Relaxed structures from a DFT study of a regular O atom near the interface of GeO2 on Ge(001)

They can include metastable forms and reference structures, such as a clean host or a free molecule. Learned potentials proposed many of the starting structures, and made any amorphous part.

A reaction's end (Ge124H7O63, charge +1), relaxed in r2SCAN:
194
Lattice="11.3532 0 0 0 11.3532 0 0.4811 -0.3806 28.5721" pbc="T T T"
H 4.37 9.276 0.043
O 4.976 4.798 0.078
O 5.819 0.533 0.574
O 8.487 8.215 0.725
O 3.135 2.812 0.805
H 11.14 5.439 1.012
Ge 9.966 9.102 1.036
Ge 2.102 7.382 1.243
Ge 7.183 1.418 1.285
Ge 1.955 1.626 1.428
Ge 4.258 4.01 1.492
Ge 10.183 4.354 1.508
Ge 3.876 9.167 1.466
Ge 7.408 7.056 1.651
H 9.444 10.406 2.058
Ge 0.186 2.761 2.747
Ge 0.29 8.272 2.681
Ge 3.059 11.173 2.691
Ge 5.889 2.801 2.83
Ge 2.965 5.616 2.758
Ge 5.731 8.349 2.846
Ge 8.469 0.045 2.877
Ge 8.736 5.572 3.01
Ge 1.517 9.902 4.136
Ge 4.481 1.25 4.162
Ge 10.099 1.358 4.182
Ge 1.555 4.197 4.198
Ge 7.151 9.825 4.223
Ge 7.242 4.174 4.322
Ge 4.397 6.913 4.284
Ge 10.189 7.017 4.274
Ge 3.021 2.726 5.542
Ge 2.947 8.424 5.58
Ge 8.686 8.458 5.593
Ge 0.113 11.26 5.614
Ge 8.688 2.739 5.66
Ge 0.204 5.58 5.696
Ge 5.807 5.555 5.725
Ge 5.832 11.259 5.686
Ge 1.577 1.337 6.985
Ge 7.27 7.026 7.029
Ge 4.38 9.822 7.036
Ge 7.277 1.312 7.08
Ge 4.394 4.104 7.078
Ge 10.102 4.166 7.072
Ge 1.603 7.009 7.084
Ge 10.069 9.851 7.066
Ge 2.973 -0.087 8.42
Ge 8.667 5.599 8.444
Ge 8.675 -0.095 8.511
Ge 0.18 2.735 8.455
Ge 5.841 2.717 8.482
Ge 3.007 5.567 8.493
Ge 0.145 8.413 8.465
Ge 5.835 8.422 8.453
Ge 4.39 1.304 9.867
Ge 10.125 1.325 9.898
Ge 1.576 4.146 9.907
Ge 7.26 4.181 9.857
Ge 4.448 6.99 9.894
Ge 10.073 6.993 9.886
Ge 1.585 9.839 9.851
Ge 7.233 9.835 9.909
Ge 0.194 -0.121 11.291
Ge 5.772 -0.11 11.298
Ge 3.014 2.725 11.318
Ge 8.702 2.795 11.26
Ge 5.847 5.555 11.311
Ge 11.492 5.572 11.296
Ge 3.018 8.441 11.272
Ge 8.658 8.404 11.315
Ge 7.199 1.402 12.585
Ge 1.624 1.262 12.73
Ge 1.588 7.012 12.65
Ge 7.235 6.977 12.739
Ge 10.126 9.817 12.696
Ge 4.42 4.159 12.751
Ge 10.101 4.166 12.757
Ge 4.382 9.838 12.782
Ge 8.622 -0.028 13.893
Ge 11.569 2.691 14.093
Ge 2.965 5.608 14.098
Ge 11.583 8.39 14.135
Ge 5.85 2.728 14.156
Ge 8.679 5.609 14.173
Ge 5.782 8.372 14.159
Ge 2.991 -0.111 14.284
Ge 7.317 9.866 15.32
Ge 10.063 1.248 15.372
Ge 1.628 4.122 15.502
Ge 7.259 4.173 15.576
Ge 4.276 7.022 15.63
Ge 10.184 6.967 15.577
Ge 4.524 1.266 15.664
Ge 1.558 9.778 15.733
Ge 9.167 8.948 16.58
Ge 10.89 10.769 16.725
Ge 8.946 2.88 16.781
Ge 6.031 -0.225 16.91
Ge 3.338 3.038 16.924
Ge 11.355 5.263 16.905
Ge 5.641 5.463 16.898
O 10.1 4.09 17.317
Ge 2.956 8.403 17.286
O 4.492 4.256 17.533
H 6.917 0.625 17.817
O 6.382 6.438 18.195
O 8.404 8.833 18.189
O 10.808 0.166 18.346
O 8.461 2.148 18.326
H 0.584 5.622 18.251
O 2.526 2.471 18.394
Ge 4.71 9.722 18.397
O 2.099 7.423 18.571
O 3.964 11.089 19.248
O 10.683 7.495 19.339
O 6.748 3.902 19.561
Ge 9.204 8.403 19.68
O 5.505 8.742 19.656
O 1.121 9.736 19.669
Ge 8.255 3.016 19.819
Ge 6.364 7.222 19.763
Ge 0.967 7.999 19.791
Ge 11.09 10.791 19.899
Ge 2.623 2.971 20.063
O 9.646 4.001 20.164
O 3.861 4.176 20.3
O 1.141 3.784 20.468
O 7.967 7.472 20.466
O 9.734 9.85 20.522
Ge 5.523 4.406 20.727
Ge 3.979 0.235 20.908
O 11.527 0.733 20.949
O 5.666 6.132 20.962
O 2.877 1.57 21.071
O 8.057 1.906 21.152
O 5.612 0.681 21.348
Ge 10.968 3.895 21.295
O 1.265 7.579 21.465
O 3.501 10.238 21.896
Ge 6.59 1.905 22.108
O 10.881 5.424 22.091
O 5.894 3.514 22.19
Ge 11.237 1.092 22.63
O 10.711 2.75 22.582
O 5.699 8.419 22.563
Ge 0.432 6.729 22.759
O 10.026 0 23.196
Ge 4.432 9.5 23.166
O 3.421 2.784 23.597
O 10.457 7.56 23.6
O 1.26 0.95 23.708
O 7.014 1.508 23.739
O 7.714 6.41 23.686
Ge 6.124 7.166 23.739
O 4.68 6.129 23.925
O 1.699 6.255 23.881
H 3.941 3.498 23.988
O 3.234 8.62 24.088
O 5.036 10.807 24.165
Ge 3.198 6.928 24.509
Ge 6.581 0.083 24.636
Ge 2.102 2.212 24.578
Ge 9.247 6.721 24.579
O 7.938 10.325 24.625
Ge 9.543 -0.309 24.849
O 1.018 3.549 24.86
O 10.048 5.248 25.104
O 6.032 8.207 25.162
O 10.553 9.745 25.435
H 9.555 0.909 25.749
Ge 11.252 4.3 25.947
O 2.785 1.518 26.034
O 8.75 7.625 26.016
O 6.444 0.665 26.287
O 3.105 6.702 26.25
Ge 7.101 7.995 26.509
O 1.761 10.144 26.456
O 10.392 2.997 26.765
Ge 11.569 9.422 26.779
O 0.46 7.705 26.98
Ge 2.671 0.14 27.073
O 0.869 5.082 27.196
O 6.397 6.591 27.275
Ge 1.772 6.586 27.393
O 6.907 9.429 27.494
O 4.212 10.782 27.492
Ge 5.956 10.919 27.538
O 8.105 4.32 27.639
Ge 9.37 3.219 28.181
O 10.756 9.848 28.298
Ge 6.924 5.374 28.415
O 1.765 0.595 28.505
O 8.639 1.633 28.509

A reaction's end (Ge124H7O63, charge +1), relaxed in r2SCAN:
194
Lattice="11.3532 0 0 0 11.3532 0 0.4811 -0.3806 28.5721" pbc="T T T"
O 4.995 4.774 0.074
H 4.381 9.256 0.081
H 7.787 9.007 0.258
O 5.865 0.462 0.598
O 3.147 2.814 0.809
O 8.39 8.449 0.804
H 11.165 5.426 0.994
Ge 7.218 1.388 1.311
Ge 2.039 7.421 1.258
Ge 1.964 1.636 1.441
Ge 9.874 9.644 1.361
Ge 4.261 4.016 1.502
Ge 10.196 4.362 1.503
Ge 3.842 9.176 1.491
Ge 7.312 7.058 1.703
Ge 2.943 5.635 2.743
Ge 0.216 8.366 2.656
Ge 3.051 11.187 2.719
Ge 8.613 11.265 2.704
Ge 0.183 2.76 2.752
Ge 5.898 2.791 2.822
Ge 5.682 8.38 2.911
Ge 8.765 5.617 2.995
Ge 10.089 1.309 4.13
Ge 4.489 1.26 4.17
Ge 1.555 4.202 4.193
Ge 1.515 9.893 4.154
Ge 7.199 9.868 4.181
Ge 7.249 4.193 4.29
Ge 4.365 6.9 4.307
Ge 10.203 7.065 4.277
Ge 3.022 2.733 5.542
Ge 8.701 2.73 5.609
Ge 2.942 8.431 5.598
Ge 8.675 8.473 5.59
Ge 0.114 11.268 5.609
Ge 0.203 5.592 5.682
Ge 5.813 5.553 5.719
Ge 5.857 11.266 5.666
Ge 1.575 1.344 6.982
Ge 10.101 4.16 7.043
Ge 7.268 7.034 7.023
Ge 4.4 9.831 7.023
Ge 7.286 1.329 7.063
Ge 4.397 4.108 7.076
Ge 1.595 7.013 7.089
Ge 10.069 9.861 7.061
Ge 2.981 -0.081 8.408
Ge 0.18 2.744 8.447
Ge 8.67 5.597 8.426
Ge 8.677 -0.081 8.502
Ge 5.846 2.721 8.476
Ge 3.008 5.573 8.491
Ge 5.837 8.428 8.451
Ge 11.493 8.421 8.465
Ge 7.263 4.187 9.85
Ge 1.591 9.845 9.842
Ge 4.393 1.308 9.861
Ge 10.127 1.334 9.893
Ge 1.576 4.151 9.903
Ge 4.448 6.997 9.891
Ge 10.07 6.992 9.878
Ge 7.237 9.845 9.902
Ge 0.198 -0.114 11.284
Ge 5.774 -0.105 11.295
Ge 3.016 2.729 11.313
Ge 8.703 2.801 11.257
Ge 5.849 5.56 11.305
Ge 11.493 5.577 11.292
Ge 3.018 8.447 11.27
Ge 8.658 8.407 11.307
Ge 7.2 1.408 12.584
Ge 1.589 7.017 12.648
Ge 1.625 1.268 12.727
Ge 4.421 4.163 12.747
Ge 7.235 6.981 12.735
Ge 10.129 9.821 12.688
Ge 10.102 4.172 12.755
Ge 4.383 9.843 12.78
Ge 8.626 -0.024 13.889
Ge 11.569 2.696 14.091
Ge 2.966 5.613 14.096
Ge 11.582 8.394 14.133
Ge 5.85 2.733 14.157
Ge 8.679 5.614 14.172
Ge 5.783 8.377 14.157
Ge 2.992 -0.106 14.282
Ge 7.319 9.87 15.315
Ge 10.063 1.253 15.373
Ge 1.628 4.127 15.501
Ge 7.259 4.178 15.578
Ge 4.278 7.027 15.63
Ge 10.183 6.972 15.577
Ge 4.523 1.27 15.665
Ge 1.557 9.783 15.731
Ge 9.168 8.956 16.58
Ge 10.892 10.776 16.728
Ge 8.944 2.882 16.786
Ge 6.032 -0.224 16.907
Ge 3.336 3.044 16.925
Ge 11.353 5.266 16.905
Ge 5.642 5.467 16.902
O 10.098 4.093 17.323
Ge 2.954 8.407 17.284
O 4.494 4.257 17.535
H 6.917 0.624 17.817
O 6.379 6.429 18.211
O 8.399 8.84 18.188
O 8.462 2.145 18.331
H 0.583 5.623 18.251
O 10.821 0.174 18.351
O 2.522 2.49 18.4
Ge 4.708 9.724 18.395
O 2.096 7.423 18.569
O 3.971 -0.255 19.246
O 10.677 7.501 19.336
O 6.76 3.9 19.576
Ge 9.202 8.415 19.678
O 5.496 8.74 19.658
O 1.125 9.735 19.673
Ge 8.261 3.003 19.83
Ge 6.364 7.226 19.772
Ge 0.963 7.998 19.788
Ge 11.099 10.795 19.903
Ge 2.631 2.986 20.07
O 9.661 3.975 20.176
O 3.874 4.187 20.306
O 1.155 3.797 20.497
O 7.966 7.488 20.472
O 9.736 9.861 20.52
Ge 5.536 4.407 20.74
Ge 3.981 0.243 20.906
O 11.541 0.729 20.961
O 5.686 6.133 20.986
O 2.889 1.584 21.075
O 8.057 1.896 21.167
Ge 10.976 3.881 21.316
O 5.613 0.675 21.363
O 1.255 7.569 21.462
O 3.484 10.249 21.891
Ge 6.59 1.9 22.122
O 10.867 5.413 22.107
O 5.9 3.512 22.204
Ge 11.267 1.077 22.648
O 10.727 2.733 22.605
O 5.673 8.424 22.55
Ge 0.418 6.728 22.757
O 10.082 -0.043 23.222
Ge 4.409 9.508 23.16
O 3.444 2.787 23.62
O 10.438 7.563 23.592
O 1.298 0.943 23.715
O 7.688 6.407 23.684
Ge 6.096 7.164 23.713
O 7.007 1.497 23.757
O 4.652 6.139 23.941
O 1.678 6.26 23.888
H 3.945 3.518 24.002
O 3.213 8.632 24.084
O 5.03 10.804 24.164
Ge 3.169 6.945 24.524
Ge 6.585 0.053 24.631
Ge 2.131 2.199 24.599
Ge 9.24 6.697 24.559
O 7.946 10.301 24.595
Ge 9.539 -0.31 24.864
O 1.043 3.532 24.894
O 10.05 5.224 25.064
O 6.012 8.223 25.141
O 10.501 9.761 25.552
H 9.503 0.938 25.72
Ge 11.251 4.298 25.944
O 2.833 1.484 26.038
O 8.736 7.573 26.013
O 6.495 0.586 26.304
O 3.064 6.743 26.265
Ge 7.082 7.949 26.46
O 1.75 10.135 26.492
O 10.385 3.001 26.764
Ge 11.545 9.459 26.884
O 11.764 7.74 27.031
Ge 2.708 0.108 27.083
O 0.84 5.113 27.189
O 6.364 6.571 27.253
Ge 1.728 6.624 27.413
O 6.985 9.349 27.541
O 4.252 10.719 27.466
O 8.145 4.378 27.647
Ge 5.995 10.864 27.566
Ge 9.372 3.225 28.187
Ge 6.915 5.375 28.405
O 10.755 9.993 28.381
O 1.813 0.577 28.515
O 8.593 1.666 28.499

A reaction's end (Ge124H7O63, charge +1), relaxed in r2SCAN:
194
Lattice="11.3532 0 0 0 11.3532 0 0.4811 -0.3806 28.5721" pbc="T T T"
O 5.013 4.836 0.101
H 4.373 9.28 0.085
O 5.828 0.501 0.576
O 3.18 2.834 0.815
O 8.671 8.216 0.816
H 11.107 5.491 1.043
Ge 7.211 1.364 1.297
Ge 2.021 7.436 1.255
Ge 9.81 9.539 1.323
Ge 1.965 1.675 1.425
Ge 7.204 7.435 1.389
Ge 4.284 4.04 1.515
Ge 10.203 4.349 1.494
Ge 3.785 9.226 1.476
H 7.77 6.355 2.529
Ge 0.211 8.404 2.645
Ge 2.947 5.653 2.734
Ge 3.011 11.213 2.715
Ge 8.621 11.225 2.656
Ge 0.201 2.767 2.762
Ge 5.908 2.769 2.819
Ge 5.645 8.512 2.907
Ge 8.882 5.378 3.226
Ge 10.1 1.268 4.104
Ge 4.482 1.254 4.166
Ge 1.571 4.214 4.201
Ge 1.528 9.868 4.167
Ge 7.218 9.907 4.199
Ge 4.419 6.898 4.263
Ge 10.238 7.08 4.282
Ge 7.229 4.064 4.397
Ge 3.027 2.729 5.546
Ge 2.984 8.415 5.587
Ge 8.672 8.459 5.589
Ge 0.128 11.249 5.607
Ge 8.735 2.638 5.663
Ge 5.823 5.544 5.73
Ge 0.216 5.587 5.701
Ge 5.854 11.27 5.684
Ge 1.579 1.334 6.983
Ge 7.278 7.023 7.031
Ge 4.409 9.819 7.032
Ge 7.286 1.291 7.11
Ge 4.396 4.104 7.084
Ge 10.115 4.139 7.053
Ge 1.622 7.011 7.091
Ge 10.073 9.848 7.06
Ge 2.986 -0.091 8.41
Ge 8.68 5.581 8.43
Ge 0.192 2.73 8.46
Ge 5.852 2.72 8.488
Ge 3.012 5.563 8.504
Ge 0.154 8.414 8.462
Ge 5.845 8.416 8.459
Ge 8.684 11.236 8.529
Ge 1.596 9.839 9.847
Ge 4.399 1.298 9.865
Ge 10.133 1.319 9.902
Ge 1.584 4.138 9.915
Ge 7.271 4.181 9.86
Ge 4.455 6.988 9.9
Ge 10.085 6.98 9.876
Ge 7.242 9.819 9.923
Ge 0.204 -0.125 11.293
Ge 5.779 -0.116 11.301
Ge 3.024 2.717 11.321
Ge 8.709 2.79 11.262
Ge 5.856 5.552 11.314
Ge 11.499 5.566 11.298
Ge 3.023 8.439 11.274
Ge 8.67 8.386 11.317
Ge 7.204 1.398 12.588
Ge 1.631 1.258 12.735
Ge 1.593 7.01 12.652
Ge 7.243 6.969 12.746
Ge 10.135 9.809 12.694
Ge 4.428 4.154 12.752
Ge 10.106 4.162 12.76
Ge 4.386 9.835 12.786
Ge 8.63 -0.035 13.891
Ge 11.573 2.687 14.096
Ge 2.971 5.606 14.097
Ge 11.587 8.385 14.139
Ge 5.855 2.725 14.162
Ge 8.685 5.602 14.181
Ge 5.787 8.368 14.161
Ge 2.996 -0.115 14.289
Ge 7.322 9.863 15.319
Ge 10.066 1.244 15.375
Ge 1.631 4.121 15.501
Ge 7.263 4.169 15.583
Ge 4.28 7.02 15.632
Ge 10.188 6.963 15.584
Ge 4.526 1.264 15.669
Ge 1.558 9.776 15.735
Ge 9.17 8.947 16.583
Ge 10.892 10.768 16.732
Ge 8.949 2.875 16.788
Ge 3.336 3.039 16.927
Ge 11.359 5.259 16.91
Ge 5.643 5.46 16.903
Ge 6.036 11.126 16.909
O 10.109 4.079 17.322
Ge 2.954 8.401 17.285
O 4.493 4.253 17.535
H 6.92 0.619 17.82
O 6.38 6.43 18.205
O 8.399 8.832 18.189
O 8.461 2.143 18.332
H 0.59 5.613 18.257
O 10.81 0.168 18.352
O 2.509 2.489 18.395
Ge 4.705 9.724 18.391
O 2.095 7.424 18.571
O 3.959 11.095 19.236
O 10.676 7.497 19.337
O 6.739 3.894 19.561
O 5.497 8.742 19.649
Ge 9.199 8.407 19.681
O 1.116 9.737 19.671
Ge 8.247 3.009 19.825
Ge 6.359 7.225 19.768
Ge 0.961 7.999 19.79
Ge 11.088 10.793 19.907
Ge 2.612 2.985 20.066
O 9.636 3.996 20.174
O 3.853 4.19 20.297
O 1.131 3.791 20.485
O 7.961 7.481 20.471
O 9.728 9.854 20.523
Ge 5.516 4.405 20.726
Ge 3.965 0.24 20.897
O 11.521 0.731 20.963
O 5.674 6.131 20.973
O 2.871 1.58 21.065
O 8.044 1.9 21.159
O 5.598 0.681 21.343
Ge 10.956 3.892 21.31
O 1.255 7.572 21.462
O 3.468 10.247 21.881
Ge 6.574 1.903 22.109
O 10.861 5.423 22.104
O 5.882 3.514 22.19
O 5.645 8.419 22.512
Ge 11.237 1.089 22.647
O 10.693 2.743 22.593
Ge 0.413 6.735 22.759
Ge 4.397 9.506 23.149
O 10.053 -0.027 23.228
O 3.396 2.841 23.582
O 10.433 7.577 23.585
O 1.272 0.972 23.709
O 6.989 1.51 23.744
O 7.684 6.42 23.658
Ge 6.087 7.167 23.682
O 4.646 6.138 23.921
O 1.672 6.264 23.887
H 3.912 3.561 23.966
O 3.205 8.632 24.082
O 5.01 10.819 24.137
Ge 3.168 6.943 24.518
Ge 6.553 0.078 24.629
Ge 2.102 2.241 24.578
Ge 9.222 6.727 24.552
O 7.918 10.331 24.619
Ge 9.514 -0.283 24.875
O 1.004 3.564 24.88
O 10.02 5.254 25.084
O 5.999 8.254 25.081
O 10.465 9.786 25.564
H 9.482 0.974 25.718
Ge 11.231 4.33 25.948
O 2.823 1.536 26.012
O 8.711 7.625 25.986
O 6.425 0.637 26.289
O 3.074 6.716 26.258
Ge 7.055 8.006 26.421
O 1.707 10.206 26.466
O 10.381 3.02 26.773
O 11.793 7.756 26.935
Ge 11.53 9.476 26.879
Ge 2.66 0.172 27.067
O 6.342 6.558 27.117
O 0.824 5.127 27.203
Ge 1.723 6.64 27.395
O 6.854 9.377 27.498
O 4.187 10.78 27.499
Ge 5.932 10.902 27.546
O 8.149 4.392 27.642
Ge 9.359 3.228 28.186
Ge 6.911 5.425 28.316
O 10.819 9.968 28.413
O 1.775 0.679 28.494
O 8.583 1.674 28.496

A reaction's end (Ge124H7O63, charge +1), relaxed in r2SCAN:
194
Lattice="11.3532 0 0 0 11.3532 0 0.4811 -0.3806 28.5721" pbc="T T T"
H 4.419 9.293 0.052
O 5.786 0.583 0.574
O 3.09 2.784 0.801
O 8.592 8.263 0.872
H 11.117 5.466 0.968
H 6.841 5.928 1.114
Ge 2.035 7.453 1.246
Ge 7.213 1.379 1.29
Ge 9.821 9.542 1.309
Ge 1.901 1.616 1.436
Ge 4.221 3.985 1.432
Ge 3.833 9.214 1.441
Ge 10.163 4.397 1.491
Ge 7.579 7.321 1.97
Ge 0.23 8.421 2.649
Ge 8.621 11.228 2.642
Ge 0.152 2.775 2.739
Ge 2.959 5.65 2.693
Ge 3.042 11.199 2.709
Ge 5.913 2.82 2.778
Ge 5.653 8.449 2.9
Ge 8.818 5.585 3.108
Ge 4.5 1.284 4.135
Ge 10.07 1.292 4.097
Ge 1.567 4.213 4.16
Ge 1.54 9.891 4.162
Ge 7.217 9.901 4.183
Ge 7.242 4.178 4.312
Ge 4.389 6.9 4.275
Ge 10.282 7.087 4.301
Ge 3.029 2.742 5.518
Ge 8.704 2.707 5.605
Ge 2.967 8.426 5.589
Ge 8.698 8.477 5.583
Ge 0.123 11.277 5.589
Ge 5.86 -0.062 5.66
Ge 0.248 5.591 5.697
Ge 5.819 5.563 5.718
Ge 1.582 1.353 6.965
Ge 10.113 4.157 7.025
Ge 7.283 7.043 7.014
Ge 4.415 9.836 7.012
Ge 7.293 1.331 7.072
Ge 4.398 4.116 7.066
Ge 1.628 7.019 7.098
Ge 10.083 9.873 7.054
Ge 2.988 -0.077 8.392
Ge 0.19 2.749 8.438
Ge 8.683 5.598 8.412
Ge 5.853 8.437 8.444
Ge 8.687 -0.081 8.504
Ge 5.85 2.73 8.471
Ge 3.026 5.576 8.5
Ge 0.154 8.427 8.457
Ge 7.275 4.194 9.841
Ge 1.602 9.852 9.835
Ge 4.4 1.31 9.852
Ge 10.139 1.338 9.888
Ge 1.584 4.153 9.9
Ge 4.466 7.005 9.89
Ge 10.082 6.994 9.868
Ge 7.249 9.846 9.903
Ge 0.208 -0.111 11.279
Ge 5.782 -0.102 11.29
Ge 3.023 2.729 11.308
Ge 8.711 2.805 11.25
Ge 5.863 5.565 11.302
Ge 11.5 5.58 11.287
Ge 8.671 8.408 11.303
Ge 3.029 8.452 11.264
Ge 7.209 1.41 12.578
Ge 1.597 7.022 12.641
Ge 1.635 1.269 12.726
Ge 4.431 4.165 12.739
Ge 10.109 4.174 12.749
Ge 7.247 6.986 12.733
Ge 10.14 9.823 12.685
Ge 4.391 9.847 12.777
Ge 8.634 -0.022 13.886
Ge 11.576 2.696 14.087
Ge 2.973 5.614 14.087
Ge 0.239 8.398 14.13
Ge 5.857 2.734 14.152
Ge 8.688 5.616 14.168
Ge 5.79 8.379 14.155
Ge 2.999 -0.105 14.283
Ge 7.326 9.872 15.314
Ge 10.071 1.254 15.372
Ge 1.636 4.128 15.493
Ge 7.267 4.179 15.571
Ge 4.28 7.027 15.624
Ge 10.193 6.974 15.571
Ge 4.53 1.273 15.665
Ge 1.565 9.784 15.735
Ge 9.174 8.953 16.577
Ge 10.895 10.774 16.729
Ge 8.955 2.89 16.781
Ge 6.04 -0.221 16.906
Ge 3.338 3.045 16.926
Ge 11.364 5.27 16.899
Ge 5.643 5.465 16.892
O 10.112 4.096 17.322
Ge 2.961 8.405 17.29
O 4.494 4.262 17.537
H 6.926 0.626 17.817
H 0.6 5.633 18.241
O 6.383 6.442 18.187
O 8.407 8.828 18.185
O 8.465 2.158 18.325
O 10.812 0.166 18.354
O 2.511 2.487 18.393
Ge 4.721 9.721 18.395
O 2.106 7.434 18.586
O 3.972 11.087 19.246
O 10.687 7.497 19.339
O 6.745 3.907 19.561
Ge 9.204 8.398 19.677
O 5.515 8.745 19.66
O 1.119 9.743 19.694
Ge 8.252 3.019 19.82
Ge 6.367 7.22 19.757
Ge 0.968 8.004 19.802
Ge 11.081 10.792 19.91
Ge 2.612 2.964 20.069
O 9.643 4 20.18
O 3.853 4.165 20.308
O 1.136 3.773 20.501
O 7.97 7.462 20.461
O 9.724 9.847 20.523
Ge 5.516 4.41 20.723
Ge 3.975 0.225 20.907
O 11.495 0.734 20.969
O 5.653 6.137 20.953
O 2.862 1.551 21.063
O 8.044 1.902 21.148
Ge 10.958 3.888 21.319
O 5.6 0.678 21.367
O 1.251 7.577 21.478
O 3.509 10.219 21.892
Ge 6.58 1.911 22.107
O 10.869 5.419 22.114
O 5.891 3.523 22.189
O 10.685 2.743 22.606
O 5.721 8.425 22.628
Ge 11.214 1.083 22.654
Ge 0.419 6.729 22.774
O 10.02 -0.022 23.235
Ge 4.423 9.497 23.182
O 3.423 2.76 23.594
O 10.446 7.564 23.62
O 1.249 0.949 23.717
O 6.998 1.517 23.741
O 7.708 6.404 23.724
Ge 6.114 7.151 23.784
H 3.913 3.512 23.948
O 4.665 6.117 23.937
O 1.687 6.252 23.893
O 3.226 8.613 24.096
O 5.012 10.799 24.195
Ge 3.184 6.924 24.528
Ge 6.55 0.104 24.646
Ge 2.1 2.207 24.581
Ge 9.248 6.716 24.604
O 7.896 10.331 24.647
Ge 9.505 -0.304 24.885
O 1.033 3.562 24.858
O 10.049 5.24 25.11
O 5.989 8.109 25.264
O 10.457 9.745 25.534
H 9.496 0.939 25.75
Ge 11.272 4.313 25.95
O 2.775 1.525 26.046
O 8.73 7.57 26.07
O 6.401 0.707 26.288
O 3.103 6.695 26.268
O 1.705 10.171 26.44
Ge 7.116 8.027 26.571
O 10.416 3.002 26.767
Ge 11.528 9.437 26.847
O 11.803 7.718 26.9
Ge 2.64 0.138 27.074
O 0.873 5.1 27.201
Ge 1.745 6.628 27.398
O 8.111 4.324 27.495
O 6.932 9.498 27.488
O 4.186 10.774 27.484
Ge 5.926 10.961 27.545
O 6.454 6.748 27.598
Ge 9.364 3.219 28.155
Ge 6.794 5.179 28.218
O 10.791 9.927 28.368
O 1.735 0.583 28.508
O 8.59 1.668 28.476
O 5.336 4.272 28.451
